Computed values

HSE06 predicts that Ti4PAsBiSb (space group P2/m) has a calculated energy gap of 0.0 eV.
rVV10 gives trigonal TiMoS3Se (space group P3m1, trigonal) (+1.5% [11-20] uniaxial strain) (remark: without LO-TO splitting) a highest Γ-point phonon frequency of 394 cm-1.
r2SCAN predicts that monoclinic GaAlB2As4 (space group Cm, monoclinic) has an E_form of -0.2 eV/atom.
HSE06 predicts that orthorhombic Na3TaS2Se2 (space group Fmm2, orthorhombic) has a lowest q = 0 optical phonon frequency ν_opt (minus sign if imaginary) of 45.65 cm-1.